Computed values

Within ωB97M-V/C-PCM//B3LYP-D4, the aqueous cleavage of the Al-N bond of Al(OH)2(H2O)-NH2 (a cluster model of AlN) by water (3 further explicit waters, in pure water, hydrolysis) (remark: this method missed its lab check; the metal has fewer neighbors than in many solids, so may react far more easily than its film; the metal may hold too few waters; ωB97M-V's barriers on metals are below measured ones) is found to have a Gibbs free energy barrier at 25 °C (largest rise from the reactants or any preceding minimum) of 27.2 kJ mol⁻¹ and a decadic logarithm of the Eyring–Polanyi rate per bond in s⁻¹ at 25 °C in neat water of 8.0.
Within ωB97M-V/C-PCM//B3LYP-D4, the aqueous cleavage of the Ge-O bond of Ge(OH)3-OH by F⁻ (3 further explicit waters, etchant at 1 mol/L, an alternative to the lowest path found, associative path) (remark: this method missed its lab check) is found to have a Gibbs free energy barrier at 25 °C (largest rise from the reactants or any preceding minimum) of 67.9 kJ mol⁻¹.